Simulation summary

WC run on Ca5SeS3Te (space group Cm) (remark: doubtful) finished: electron effective mass m* = 0.40 m₀
DFT-r2SCAN run on CsMg2Cd2Bi3 (space group P4mm) (remark: doubtful: the gap is so narrow that the bands may be inverted) finished: electron effective mass m* = 0.17 m₀